crystal; space group; system; theory; remark; mean change in bond length on relaxing from the ideal cut [%]; largest distance between nuclei across the wire [Å]
ditungsten nitride; I41/amd; unsupported nanowire of diameter 0.55 nm with its axis along [110], made, 12-atom W8N4 repeat unit; r²SCAN; "partly reconstructed from the ideal cut; magnetic here, unlike the bulk, perhaps spuriously"; -1.8; 4.9
zirconium disilicide; Cmcm; unsupported nanowire of diameter 0.59 nm with its axis along [001], made, 6-atom Zr2Si4 repeat unit; r²SCAN; magnetic here, unlike the bulk, perhaps spuriously; -1.1; 4.2
Ni2Al3; P-3m1; unsupported nanowire of diameter 0.84 nm with its axis along [0001], made, 20-atom Al12Ni8 repeat unit; r²SCAN; -; -1.2; 6.8
tantalum monophosphide; I41md; unsupported nanowire of diameter 1.57 nm with its axis along [110], made, 58-atom Ta29P29 repeat unit; r²SCAN; "partly reconstructed from the ideal cut; magnetic here, unlike the bulk, perhaps spuriously"; -0.3; 15.0